Simulation summary

| crystal | symmetry | system | theory | remark | top zone-centre optical mode [cm-1] |
|---|---|---|---|---|---|
| Zr$_{3}$MnO | No. 221 | - | PBEsol+U | doubtful; without LO-TO splitting | 513 |
| Cs$_{2}$VI$_{3}$F | No. 71 | +3% uniaxial strain along [010] | PET-OMat-S (machine-learned potential) | without LO-TO splitting | 291 |
| gamma′-TiCo$_{3}$ | - | +2.4% biaxial strain in the (110) plane | MEAM (force field) | without LO-TO splitting | 285 |
| LaSi$_{2}$NbO$_{8}$ | No. 119 | - | r2SCAN meta-GGA | without LO-TO splitting | 1050 |
| Ag$_{2}$HgGeTe$_{4}$ | No. 82 | +1.5% biaxial strain in the (001) plane, other dimensions held | DFT (PBEsol) | without LO-TO splitting | 197 |
| CuCdGaTe3 | Cm | - | MACE-MPA-0 (machine-learned potential) | without LO-TO splitting | 191 |
| α-oxygen | - | at 6 GPa | rev-vdW-DF2 | without LO-TO splitting | 1569 |
| LaSc$_{2}$AlN$_{4}$ | No. 47 | on the lattice of YSc2AlN4 | DFT (PBEsol) | without LO-TO splitting | 664 |
| Ag$_{2}$CdSiSeTe$_{3}$ | No. 8 | - | DFT-LDA | without LO-TO splitting | 372 |
| Ca2OS | R-3m | - | PET-OMat-S (machine-learned potential) | without LO-TO splitting | 340 |
| ordered LaSn$_{0.25}$Ge$_{0.75}$ | No. 8 | -1% biaxial strain in the (010) plane | PET-OMat-S (machine-learned potential) | without LO-TO splitting | 164 |
| PbSiGe$_{6}$ | No. 82 | +1% biaxial strain in the (001) plane | DFT (PBEsol) | without LO-TO splitting | 346 |